With HSE06, we obtain for Zn3Be3SiGe5As12 (space group C2, monoclinic) (remark: doubtful: it includes the strain energy of another functional's geometry) an energy of mixing from BeZnSi2As4 and BeZnGe2As4 in the C2 structure of 0.958 meV/atom.